Calculated properties

Calculations on the dissociation of adsorbed PH2 into adsorbed PH and H on the Co/Si-terminated CoSi2(110) surface with harmonic transition-state theory on rev-vdW-DF2 (remark: this method missed its lab check on barriers) yield a base-10 logarithm of the forward reaction rate constant in s⁻¹ at 200 °C of 10.2, a base-10 logarithm of the forward reaction rate constant in s⁻¹ at 300 °C of 10.8, a base-10 logarithm of the forward reaction rate constant in s⁻¹ at 400 °C of 11.2 and a log10 of the reverse reaction rate per site in s⁻¹ at unit coverages and 300 °C of 10.0.

Calculations on BHCl(a) → BCl(a) + H(a) on the Rh(100) facet with harmonic transition-state theory on rev-vdW-DF2 (remark: this method missed its lab check on barriers; the saddle is mainly another motion than the bond's breaking) yield a base-10 logarithm of the forward reaction rate constant in s⁻¹ at 200 °C of 11.7, a base-10 logarithm of the forward reaction rate constant in s⁻¹ at 300 °C of 12.0, a base-10 logarithm of the forward reaction rate constant in s⁻¹ at 400 °C of 12.2 and a log10 of the reverse reaction rate per site in s⁻¹ at unit coverages and 300 °C of 2.8.